We ran rev-vdW-DF2 on Ge3SSe3Te2 (P3m1) (-3.6% biaxial strain in the (0001) plane) and found that its density of states N(E) averaged over approximately EF ± 0.2 eV is 0.421 states/eV per atom, its E(ε) − E(0) is 23.70 meV atom⁻¹ and its mean in-plane stress (negative in compression) is -5.031 GPa.

We ran r2SCAN on orthorhombic ZnGa₃ (Cmmm) and found that its density of states N(E) averaged over approximately EF ± 0.2 eV is 0.307 states/eV per atom and its mean Fermi velocity ⟨vF⟩ is 13.43 10⁵ m/s.

When Cd4SnSe5 (I4/mmm) (+0.75% uniaxial strain along [110]) is calculated with BEEF-vdW, the density of states N(E) averaged over approximately EF ± 0.2 eV is 0.154 states/eV per atom, the E(ε) − E(0) is 0.225 meV atom⁻¹ and the longitudinal stress in uniaxial tension (+) or compression (−) is 0.519 GPa.

When Sn2Cd3SeTe4 (I4mm) is calculated with rSCAN, the density of states N(E) averaged over approximately EF ± 0.2 eV is 0.172 states/eV per atom.

We ran vdW-DF3-opt1 on PdNiIn2Bi (P3m1) (+2.25% biaxial strain in the (10-10) plane) and found that its density of states N(E) averaged over approximately EF ± 0.2 eV is 0.489 states/eV per atom.

We ran r2SCAN on monoclinic Na₂ScTiO₄ (P2/m) ((001) plane strained biaxially by +1.6%) and found that its density of states N(E) averaged over approximately EF ± 0.2 eV is 0.243 states/eV per atom, its spin polarisation near the Fermi level is 99.85 %, its maximum local spin moment is 0.830 Bohr magnetons and its mean in-plane stress (negative in compression) is 4.506 GPa.

When In2Sb2S3Te3 (P2/m) (+1.2% shear strain between [100] and [010]) is calculated with LDA, the density of states N(E) averaged over approximately EF ± 0.2 eV is 0.238 states/eV per atom.

We ran PBEsol on tetragonal Fe₄PdMn₄ (I4/mmm) (remark: doubtful) and found that its density of states N(E) averaged over approximately EF ± 0.2 eV is 1.357 states/eV per atom, its spin polarisation near the Fermi level is -5.86 % and its maximum local spin moment is 1.402 Bohr magnetons.

We ran r2SCAN on CoNi2 (C2/m) (-3% uniaxial strain along [010], other dimensions held) and found that its density of states N(E) averaged over approximately EF ± 0.2 eV is 0.824 states/eV per atom, its spin polarisation near the Fermi level is -68.47 % and its maximum local spin moment is 1.874 Bohr magnetons.

We ran HSE06 on trigonal Cr₆N (P-31m) and found that its density of states N(E) averaged over approximately EF ± 0.2 eV is 0.601 states/eV per atom.

When rhombohedral Hf₂Zr₂NbN₅ (R-3m) is calculated with HSE06 (remark: doubtful), the density of states N(E) averaged over approximately EF ± 0.2 eV is 0.272 states/eV per atom.

We ran HSE06 on rhombohedral CuCrTe₂ (R-3m) (at 6 gigapascals) (remark: doubtful: it relaxed to a cell whose proportions differ from the given one's by over 8%) and found that its density of states N(E) averaged over approximately EF ± 0.2 eV is 0.053 states/eV per atom, its spin polarisation near the Fermi level is 95.73 % and its maximum local spin moment is 3.223 Bohr magnetons.

When tetragonal HfMo₈ (I4/mmm) is calculated with HSE06, the density of states N(E) averaged over approximately EF ± 0.2 eV is 0.373 states/eV per atom.

When tetragonal Fe₂Co₅Ni (I4/mmm) is calculated with LDA, the density of states N(E) averaged over approximately EF ± 0.2 eV is 1.321 states/eV per atom, the spin polarisation near the Fermi level is -18.16 %, the maximum local spin moment is 2.343 Bohr magnetons, the MCA energy (positive for easy-axis anisotropy) is -0.017 meV atom⁻¹, the magnetocrystalline anisotropy energy density (positive for an easy axis) is -0.266 MJ/m³ and the orbital moment m_orb of the most strongly magnetic element is 0.050 Bohr magnetons.

We ran PBEsol+SOC on tetragonal Sc₃CoIn₂ (P4/mmm) (at 10 gigapascals) and found that its density of states N(E) averaged over approximately EF ± 0.2 eV is 0.583 states/eV per atom and its largest magnitude of the atomic orbital moment μL is 0.023 Bohr magnetons.

We ran r2SCAN on tetragonal EuIrPb (P4/nmm) (at 4 gigapascals) and found that its density of states N(E) averaged over approximately EF ± 0.2 eV is 1.504 states/eV per atom, its spin polarisation near the Fermi level is 63.64 % and its maximum local spin moment is 6.485 Bohr magnetons.

When cubic MnIr₂Sn (Fm-3m) (lattice parameters set to MnIr₂Ga values) is calculated with MS-PBEl, the density of states N(E) averaged over approximately EF ± 0.2 eV is 0.451 states/eV per atom, the mean Fermi velocity ⟨vF⟩ is 3.839 10⁵ m/s, the spin polarisation near the Fermi level is 16.47 % and the maximum local spin moment is 3.767 Bohr magnetons.

When face-centered cubic gold (under uniaxial strain of +2.4% in the [110] direction, other dimensions fixed) is calculated with r2SCAN, the density of states N(E) averaged over approximately EF ± 0.2 eV is 0.275 states/eV per atom and the mean Fermi velocity ⟨vF⟩ is 14.16 10⁵ m/s.

We ran r2SCAN on rhombohedral CuFe₃Ni₃ (R3m) and found that its density of states N(E) averaged over approximately EF ± 0.2 eV is 0.876 states/eV per atom, its spin polarisation near the Fermi level is -68.38 % and its maximum local spin moment is 2.846 Bohr magnetons.

We ran PBEsol on cubic CaIn₃ (Pm-3m) (lattice parameters set to CaPb₃ values) (remark: doubtful) and found that its density of states N(E) averaged over approximately EF ± 0.2 eV is 0.576 states/eV per atom and its mean Fermi velocity ⟨vF⟩ is 7.861 10⁵ m/s.

We ran HSE06 on monoclinic ReAu₃Cu (C2/c) (lattice parameters set to MnAu₃Cu values) and found that its density of states N(E) averaged over approximately EF ± 0.2 eV is 0.266 states/eV per atom, its spin polarisation near the Fermi level is 17.91 % and its maximum local spin moment is 2.200 Bohr magnetons.

We ran r²SCAN+D3(BJ) on monoclinic HfPtTe₄ (C2/m) and found that its density of states N(E) averaged over approximately EF ± 0.2 eV is 0.261 states/eV per atom.

We ran SCAN+rVV10 on cubic Ti₆PtIn (Pm-3) (at 3 gigapascals) and found that its density of states N(E) averaged over approximately EF ± 0.2 eV is 1.032 states/eV per atom.

When rhombohedral ZrMnZn₃Hg (R3m) (+1.6% [0001] uniaxial strain) is calculated with PBEsol, the density of states N(E) averaged over approximately EF ± 0.2 eV is 0.483 states/eV per atom, the spin polarisation near the Fermi level is -29.55 %, the maximum local spin moment is 2.718 Bohr magnetons, the E(ε) − E(0) is 1.388 meV atom⁻¹ and the longitudinal stress in uniaxial tension (+) or compression (−) is 1.649 GPa.